DFT results

Q: What does r2SCAN+rVV10 give for CeThO4 in P4/mmm?
A: The E_f is -4.0 eV per atom.

Q: What does DFT (r2SCAN) give for Ba2Ge in I4/mcm?
A: The E_f is -0.4 eV per atom.

Q: What does DFT (r2SCAN) give for chalcopyrite MgSiAs2 in I-42d?
A: The E_f is -0.4 eV per atom.

Task: estimate the DFT (r2SCAN) result for LiHgAlF6 in P-31c.
Answer: E_f -3.0 eV per atom

Q: What does DFT (r2SCAN) give for Y3Pa2Ir2 in C2?
A: The E_f is -0.6 eV per atom.

Task: estimate the r2SCAN+rVV10 result for Cs2RbCdI4Cl in I4/mcm.
Answer: E_f -1.5 eV per atom

Q: What does r2SCAN+rVV10 give for CsTlBi2S4 in P2/m?
A: The E_f is -0.7 eV per atom.

Q: What does r2SCAN+rVV10 give for In3AsTe2Br2 in P3m1?
A: The E_f is -0.6 eV per atom.

Q: What does DFT (r2SCAN) give for AgInGeSe4 in Pnma?
A: The E_f is -0.4 eV per atom.

Task: estimate the r2SCAN+rVV10 result for water in Ibam.
Answer: E_f -1.0 eV per atom
In experiments on H2O (ice I (hexagonal), P63/mmc), the formation enthalpy is -292.72 kJ/mol (273 K).

Task: estimate the DFT-PBEsol result for Rh2IrH2 in I4/mmm.
Answer: E_f 0.0 eV per atom

Task: estimate the DFT (r2SCAN) result for ScTiRhPd in F-43m.
Answer: E_f -0.8 eV per atom

Task: estimate the r2SCAN+rVV10 result for Ba2Bi in I4/mmm.
Answer: E_f -1.0 eV per atom

Q: What does r2SCAN+rVV10 give for aluminium oxybromide in P21/c?
A: The E_f is -2.4 eV per atom.

Q: What does r2SCAN+rVV10 give for RbLiCl2 in P4/nmm?
A: The E_f is -2.2 eV per atom.

Q: What does r2SCAN+rVV10 give for ZrSnSe4 in P2/m?
A: The E_f is -0.9 eV per atom.

Task: estimate the DFT (r2SCAN) result for YZrCo2Ge4 in Immm.
Answer: E_f -0.6 eV per atom

Task: estimate the DFT-PBE result for Hf2TcCuSb2 in P-4m2.
Answer: E_f -0.3 eV per atom

Q: What does DFT (r2SCAN) give for wolframite-type nickel molybdate in P2/c?
A: The E_f is -1.9 eV per atom.
Measurements on NiMoO4 (C2/m) find a formation enthalpy of -251.3 kcal/mol (298 K).

Q: What does DFT-PBEsol give for CaMgPd2H6 in R32?
A: The E_f is -0.4 eV per atom.

Task: estimate the r2SCAN+rVV10 result for TlRaLaBr6 in P-6.
Answer: E_f -2.1 eV per atom

Task: estimate the r2SCAN+rVV10 result for Na2Li2SeS in P-6m2.
Answer: E_f -1.3 eV per atom

Task: estimate the DFT (r2SCAN) result for Pd3TlPbS2 in R-3m.
Answer: E_f -0.5 eV per atom

Q: What does DFT (r2SCAN) give for MgAuIn in F-43m?
A: The E_f is -0.5 eV per atom.